DFT results

Calculations on a Sb dopant on a Cu site (Sb_Cu) in stannite-type Cu2CdSiTe4 (1 of 8 replaced) with r²SCAN yield a lattice constant a of 6.187 Å, a unit-cell edge length c of 12.01 Å, a ⟨d⟩ from the doped site to its 4 NNs of 2.968 Å and a change in cell volume per atom of 2.597 %.
With GGA-PBEsol, we obtain for trigonal Co3Pd5Ni2 in No. 156 an average DOS within approximately ±0.4 eV of the Fermi level of 1.239 states/eV per atom, a spin polarization near the Fermi level of -58.03 % and a largest atomic spin magnetic moment of 2.013 μ_B.
Calculations on hexagonal Hf6GaSb2 in No. 189 with rMS-RPBEl yield an average DOS within approximately ±0.4 eV of the Fermi level of 0.390 states/eV per atom.
With GGA-PBEsol, we obtain for tetragonal Ba4InO in No. 88 an average DOS within approximately ±0.4 eV of the Fermi level of 1.041 states/eV per atom, a second-order elastic constant C11 of 26.33 GPa, a second-order elastic constant C12 of 14.80 GPa, a second-order elastic constant C13 of 12.30 GPa, a second-order elastic constant C33 of 25.57 GPa and a second-order elastic constant C44 of 3.93 GPa.
Calculations on trigonal Co2Ga2Ge (10-10) in No. 164 (13.7 Å slab) with HISS+SOC yield a theoretical band gap of 0.00 eV.
With r²SCANh, we obtain for In substituting for Ti in baddeleyite-type TiO2 in P21/c (1 in 8) (remark: doubtful: the moment doesn't fit the electron count, so bands are partly filled on this k-mesh) a theoretical maximum bandgap in the neighbourhood of the Fermi energy of 2.959 eV, a theoretical HOMO-LUMO energy gap ΔEHL of 0.000 eV, a total spin moment ms of the cell of 0.833 μ_B and a largest atomic spin magnetic moment of 0.162 μ_B. Experiment gives undoped TiO2 (phase not stated) a band gap of 3.0 eV (bulk).
With EAM (force field), we obtain for monoclinic Au3Ag4 in No. 12 a bulk modulus K of 116 GPa.
Calculations on monoclinic Hf3ZrZn2In5 in No. 6 with r²SCAN yield an average DOS within approximately ±0.4 eV of the Fermi level of 0.370 states/eV per atom, a polycrystalline shear modulus in the Voigt-Reuss-Hill approximation of 59.40 GPa, a VRH-averaged elastic modulus E of 149.0 GPa, an energy of mixing ΔE_mix (reference states: Zr4Zn2In5 and Hf4Zn2In5, both in space group P2/m) of 2.616 meV per atom, a polycrystalline Poisson's ratio ν (Hill average) of 0.254 and a polycrystalline P-wave velocity of 4.285 km s⁻¹.
With r²SCAN+D3(BJ)-ATM, we obtain for tetragonal TiNbWAl (110) in No. 99 (11.5 Å slab) a WF of 4.68 eV.
With HSE, we obtain for ZrNi2Si in P63/mmc an average DOS within approximately ±0.2 eV of the Fermi level of 0.548 states/eV per atom.
With r²SCAN, we obtain for a neutral Ru-site vacancy (V_Ru) in cubic TaRuCoZn in No. 216 (calculated in a cell of 32 atoms) an average DOS within approximately ±0.4 eV of the Fermi level of 0.315 states/eV per atom.
Calculations on orthorhombic Ag2SiTeSe2 in No. 44 with GGA-PBEsol yield a volume of 25.9 A^3/atom.
With HSEsol, we obtain for rhombohedral Mg4SeTe3 (11-20) in No. 160 (8.9 Å slab) an ionization potential of 6.44 eV.
Calculations on trigonal KNiRhCl6 in No. 149 with WC yield a largest atomic spin magnetic moment of 1.423 μ_B.
With BEEF-vdW, we obtain for rhombohedral Pt2AuSn4 (0001) in No. 166 (9.2 Å slab) an average DOS within approximately ±0.2 eV of the Fermi level of 0.649 states/eV per atom.
With LDA, we obtain for the (10-10) surface of BaCu2In in P63/mmc (3.9 Å film) a WF of 3.61 eV.